{"compound": "K2InP2S7", "space_group": "C2/m, #12", "method": "r2SCAN+rVV10", "energy separation ΔE to the next valence band [eV]": 0.03}
{"compound": "CsRbPdI4", "space_group": "Pmmm, #47", "method": "r2SCAN+rVV10", "energy separation ΔE to the next valence band [eV]": 0.16}
{"compound": "Rb2NaNbTe4", "space_group": "I-42m, #121", "method": "r2SCAN+rVV10", "energy separation ΔE to the next valence band [eV]": 0.00}
{"compound": "Sr2In2O5", "space_group": "C2/m, #12", "method": "r2SCAN", "energy separation ΔE to the next valence band [eV]": 0.22}